DFT results

At the DFT (PBEsol) level, a (11-20)-oriented surface of LaPdSi in No. 194 (film thickness 4.2 Å) shows a density of states within about 0.2 eV of the Fermi level of 1.250 states/eV per atom.
At the SCAN+rVV10 level, a C(N) center in Al2NP in No. 115 (site fraction 1/8) shows a density of states within about 0.4 eV of the Fermi level of 0.185 states/eV per atom.
At the RS-DDH level, a Se(Ag) center (site 2 of 2) in silver tetrathioarsenate in No. 31 (site fraction 1/12) shows a calculated widest gap near the Fermi level of 1.139 eV, a calculated gap between filled and empty levels of 1.139 eV, a net spin moment of the cell of 1 μB and a largest spin moment on one atom of 0.294 μB.
At the r2SCAN+D3(BJ) level, Al6P5Sb in No. 5 shows a mean electron effective mass of 0.30 m_e.
At the hybrid DFT (HSE06) level, a neutral Mo-on-Cu antisite in MoCuAl2 in P4/mmm (32-atom cell, from the pure elements) (remark: doubtful: it includes the strain energy of another functional's geometry) shows a formation energy of 1.7 eV.
According to DFT-LDA, a (100)-oriented surface of LaBiO3 in No. 62 (film thickness 12.9 Å) (remark: doubtful: it includes the strain energy of another functional's geometry) has a surface energy of 0.8 J/m2.
According to DFT (PBEsol), a neutral In-on-Ti antisite in Ti3In in Pm-3n (32-atom cell, Ti-rich) has a formation energy of 1.1 eV.
According to MACE-MPA-0 (machine-learned potential), W2Ru2CuNi3 in No. 69 has a bulk modulus of 257 GPa.
At the PET-MAD-S 1.6 (machine-learned potential) level, WPt5 in No. 155 (remark: without LO-TO splitting) shows a highest zone-center phonon frequency of 185 cm-1.
According to hybrid DFT (HSE06), a (101)-oriented surface of PdAuAl4 in No. 123 (film thickness 3.4 Å) (remark: doubtful: it includes the strain energy of another functional's geometry) has a surface energy of 1.0 J/m2.
At the r2SCAN+rVV10 level, Ti8FeCo7 in No. 139 (dopants on nearby sites) shows a density of states within about 0.4 eV of the Fermi level of 0.574 states/eV per atom, a spin polarisation near the Fermi level of 60.92 %, a net spin moment of the cell of 12.37 μB and a largest spin moment on one atom of 1.424 μB.
At the DFT (r2SCAN) level, the (100) surface of Ag2HgGeTe4 in I-42m (15.8 Å film) shows a mean distance to the nearest neighbour of 2.661 Å, a distance between the film's outermost nuclei of 16.04 Å and a shortest distance between two atoms of 2.540 Å.
According to SCAN, an As(Bi) center in Bi2Sb2Te3 in No. 166 (site fraction 1/8) (remark: doubtful: it includes the strain energy of another functional's geometry) has a substitution energy of 0.2 eV.
According to DFT (r2SCAN), Mg2Au2Ag3 in No. 12 has a formation energy of -0.3 eV/atom.
At the r2SCAN+SOC level, Nb substituting for W in WSi4C5 in R3m (1 in 4) shows a substitution energy of -1.0 eV.
At the DFT (PBEsol) level, ordered Zn0.5Cd0.5O2 in No. 14 shows a hole mass (harmonic mean over directions) of 1.135 m_e, a shear modulus (Hill average) of 49.33 GPa, a Young's modulus (Hill average) of 132.2 GPa, a highest zone-centre vibration of the computed cell of 853.6 cm⁻¹, an energy of mixing from ZnO2 and CdO2 in the Pa-3 structure of 26.35 meV/atom and a Poisson's ratio (Hill average) of 0.340.
At the r2SCAN+SOC level, a (311)-oriented surface of Pd3In in No. 221 (film thickness 6.0 Å) shows a density of states within about 0.2 eV of the Fermi level of 0.566 states/eV per atom.
At the hybrid DFT (HSE06) level, the (100) surface of Nb2W2Mo3 in C2/m (5.0 Å film) (remark: doubtful: it includes the strain energy of another functional's geometry) shows a surface energy of 3.4 J/m2.
At the r2SCAN+D3(BJ) level, Bi substituting for S in Sn3Ge2S2Se8 in P-3m1 (1 in 6) shows a density of states within about 0.4 eV of the Fermi level of 0.366 states/eV per atom.
At the hybrid DFT (HSE06) level, a (10-11)-oriented surface of Ir2Cu3 in No. 166 (film thickness 4.6 Å) shows a work function of 4.8 eV.
At the MACE-MPA-0 (machine-learned potential) level, a neutral Cs(Rb) center in CsRbHgSn in No. 38 (vs. pure elements, 32 atoms/cell) shows a formation energy of 0.0 eV.
At the mBEEF level, Ca2NiCu in No. 160 (remark: doubtful) shows a mean Fermi velocity of 4.198 10⁵ m/s.
According to DFT (PBEsol), a (110) film of BaCaZn (about 11 Å thick) has a density of states within about 0.2 eV of the Fermi level of 1.103 states/eV per atom.
According to DFT (r2SCAN), a neutral V(Se) center (site 2 of 4) in NbWMo2Se8 in No. 44 (vs. pure elements, 24 atoms/cell) (remark: doubtful: it includes the strain energy of another functional's geometry) has a formation energy of 3.2 eV.